Calculations on chalcopyrite SnZnN2 ((001) biaxial strain, ε = -1%) with r²SCAN+D3(BJ) yield a volume of 13.2 Å³/atom.
Calculations on monoclinic AlBiO2 (aluminum bismuth oxide) (C2/m) with hybrid DFT (HSE06) yield a volume of 13.5 Å³/atom.